Calculated properties

[DFT (PBEsol)] monoclinic SrAg₂Te₂ in C2/c, no. 15: volume per atom = 30.0 Å3/atom
[MS-B86bl] cubic Ti₃AuC in Pm3̄m, no. 221, O-for-C substitution, sublattice concentration 1/8: DOS within ~0.4 eV of EF = 0.645 states/eV per atom
[r2SCAN meta-GGA] BaUO4 in Pbcm, neutral O vacancy (site 2 of 3), 24-atom cell: cell spin magnetic moment = 1.999 μ_B, maximum site-projected spin moment = 0.650 μ_B
[vdW-DF] (101̄0) hexagonal Y₃NiAl₃Ge₂ surface in P6̄2m, no. 189, 17.9 Å thin film (remark: doubtful: it includes the strain energy of another functional's geometry): E_surf = 1.04 J/m2
[PBEsol+DMFT] tetragonal Cu₂MnGaSe₄ in I4̄2m, no. 121, neutral Ga-on-Mn antisite defect, supercell size: 32 atoms: largest long-lived d-shell local moment in the paramagnetic state = 4.383 μ_B, largest unscreened (instantaneous) d-shell local moment = 4.441 μ_B
[SOGGA] MnP-type PtSi, Na-for-Si substitution, sublattice concentration 1/16: DOS within ~0.4 eV of EF = 0.231 states/eV per atom
[r2SCAN meta-GGA] rhombohedral MgRhF₆ in R3̄, no. 148, Bi-for-Rh substitution, sublattice concentration 1/4: substitution energy E_sub = -1.77 eV
[DFT (PBEsol)] CrP2 in C2/m, (100) surface, 3.5 Å film: E_surf = 1.63 J/m2